First-principles data

LiTiP2O7 [P21], neutral O vacancy (site 6 of 7), 44-atom cell
functional: CAM-B3LYP
theoretical HOMO-LUMO gap: 6.696 eV
net spin magnetisation per cell: 4 μB
maximum local spin moment: 0.780 μB

Sc3In2AlN6 [P2/m], C substituting for N (next to 4 In and 2 Sc), 16.7% C
functional: DFT-r2SCAN
theoretical HOMO-LUMO gap: 0.000 eV

monoclinic In3Ga5P7As [Cm, No. 8], neutral Vac_P defect (site 4 of 7), 32-atom supercell
functional: DFT-PBEsol
remark: doubtful: it relaxed to a cell whose proportions differ from the given one's by over 8%
theoretical HOMO-LUMO gap: 0.000 eV

rhombohedral Hg2Zn5Te7 [R3m, No. 160], neutral Vac_Te defect (site 1 of 7), 42-atom supercell
functional: DFT-PBEsol
remark: doubtful: the cell, or its vacuum, may be too small for this result
theoretical HOMO-LUMO gap: 0.000 eV

triclinic Ta3S5 [P1, No. 1], Cl_S defect (site 7 of 10), 1 out of 20
functional: DFT-HSE06
theoretical HOMO-LUMO gap: 0.000 eV

monoclinic KMo2O2Cl7 [C2/c, No. 15], F_Cl defect (site 4 of 4), 1 out of 14
functional: DFT-PBEsol
theoretical HOMO-LUMO gap: 0.604 eV

rhombohedral Cd4ZnS4Te [R3m, No. 160], Al_Cd defect (site 4 of 4), 1 out of 16
functional: DFT-PBEsol
theoretical HOMO-LUMO gap: 0.000 eV

monoclinic In2Al2AsSb3 [Cm, No. 8]
functional: DFT-HSE06
theoretical HOMO-LUMO gap: 0.142 eV

trigonal HgZn2SeTe2 [P3m1, No. 156], Au_Zn defect (site 2 of 4), 1 out of 12
functional: optPBE-vdW
theoretical HOMO-LUMO gap: 0.000 eV

monoclinic Sn5GeSe6 [C2/m, No. 12], neutral Sn_Se defect (site 2 of 2), 36-atom supercell
functional: GAM
theoretical HOMO-LUMO gap: 0.000 eV

monoclinic Sn3Ge3Si10 [Cm, No. 8], In_Ge defect (site 1 of 3), 1 out of 6
functional: vdW-DF2
theoretical HOMO-LUMO gap: 0.000 eV

orthorhombic InGa3PSb3 [Amm2, No. 38], Bi_Sb defect (next to 3 Ga and 1 In), 1 out of 12
functional: DFT-PBEsol
theoretical HOMO-LUMO gap: 0.000 eV